{"formula": "In2AgNi3Au2", "sg": "C222", "xc": "SevenNet-0 (machine-learned potential)", "transverse speed of sound in a polycrystal [km/s]": 1.171, "elastic Debye temperature [K]": 157.4}
{"formula": "SnCa3Se4", "sg": "Cmmm", "xc": "r2SCAN", "transverse speed of sound in a polycrystal [km/s]": 2.747, "elastic Debye temperature [K]": 303.2}
{"formula": "Rh10ScZr", "sg": "C2/m", "xc": "MACE-MPA-0 (machine-learned potential)", "transverse speed of sound in a polycrystal [km/s]": 3.143, "elastic Debye temperature [K]": 423.5}
{"formula": "AgCu3Ge2S4Te2", "sg": "P1", "xc": "MACE-MPA-0 (machine-learned potential)", "transverse speed of sound in a polycrystal [km/s]": 1.904, "elastic Debye temperature [K]": 225.1}
{"formula": "AgAuRb2Se2", "sg": "C2/m", "xc": "PBEsol", "transverse speed of sound in a polycrystal [km/s]": 1.075, "elastic Debye temperature [K]": 109.4}
{"formula": "Co2NiCu3Sn6", "sg": "R-3", "xc": "MACE-MPA-0 (machine-learned potential)", "transverse speed of sound in a polycrystal [km/s]": 2.099, "elastic Debye temperature [K]": 266.5}
{"formula": "Al4AsSb3", "sg": "R3m", "xc": "PBEsol", "transverse speed of sound in a polycrystal [km/s]": 2.723, "elastic Debye temperature [K]": 298.7}
{"formula": "Li3Ti3Ir3SnSi2", "sg": "Imm2", "xc": "PBEsol", "transverse speed of sound in a polycrystal [km/s]": 3.145, "elastic Debye temperature [K]": 435.3}
{"formula": "Al2GaIn2P5", "sg": "I-4m2", "xc": "r2SCAN", "transverse speed of sound in a polycrystal [km/s]": 3.439, "elastic Debye temperature [K]": 404.0}
{"formula": "NbTi5C3", "sg": "P31m", "xc": "SevenNet-0 (machine-learned potential)", "transverse speed of sound in a polycrystal [km/s]": 3.502, "elastic Debye temperature [K]": 490.4}
{"formula": "PbZn4Te2Se3", "sg": "Cm", "xc": "r2SCAN", "transverse speed of sound in a polycrystal [km/s]": 1.620, "elastic Debye temperature [K]": 179.8}
{"formula": "Ni2Ir3Co3Si4", "sg": "I-42m", "xc": "HSEsol", "transverse speed of sound in a polycrystal [km/s]": 2.664, "elastic Debye temperature [K]": 382.3}
{"formula": "La2MgBaO5", "sg": "Immm", "xc": "PBEsol", "transverse speed of sound in a polycrystal [km/s]": 2.959, "elastic Debye temperature [K]": 396.7}
{"formula": "Pt3Pd3Ta4", "sg": "Cmmm", "xc": "HSE06", "transverse speed of sound in a polycrystal [km/s]": 2.333, "elastic Debye temperature [K]": 309.4}
{"formula": "Sn3As2Se5S", "sg": "P1", "xc": "r2SCAN", "transverse speed of sound in a polycrystal [km/s]": 1.476, "elastic Debye temperature [K]": 161.9}
{"formula": "WMo3O6", "sg": "R3", "xc": "HSE06", "transverse speed of sound in a polycrystal [km/s]": 4.545, "elastic Debye temperature [K]": 690.5}
{"formula": "NiCuPt10", "sg": "Imm2", "xc": "EAM (force field)", "transverse speed of sound in a polycrystal [km/s]": 1.770, "elastic Debye temperature [K]": 244.5}
{"formula": "Mg3Ca5Si4", "sg": "P-43m", "xc": "PBEsol", "transverse speed of sound in a polycrystal [km/s]": 3.642, "elastic Debye temperature [K]": 405.1}
{"formula": "Sn2Si2CGe3", "sg": "Amm2", "xc": "HSE12", "transverse speed of sound in a polycrystal [km/s]": 3.085, "elastic Debye temperature [K]": 367.7}
{"formula": "AlPS3Se", "sg": "P1", "xc": "PBEsol", "transverse speed of sound in a polycrystal [km/s]": 2.336, "elastic Debye temperature [K]": 271.3}
{"formula": "Ca2WSe5", "sg": "C2", "xc": "PBEsol", "transverse speed of sound in a polycrystal [km/s]": 0.931, "elastic Debye temperature [K]": 102.8}
{"formula": "Fe4W", "sg": "I4/mmm", "xc": "PBEsol", "transverse speed of sound in a polycrystal [km/s]": 2.763, "elastic Debye temperature [K]": 404.5}
{"formula": "nickel monoboride", "sg": "I41/amd", "xc": "r2SCAN", "transverse speed of sound in a polycrystal [km/s]": 3.989, "elastic Debye temperature [K]": 667.0}
{"formula": "FePtPdNi5", "sg": "P4/mmm", "xc": "PBEsol", "transverse speed of sound in a polycrystal [km/s]": 2.909, "elastic Debye temperature [K]": 426.5}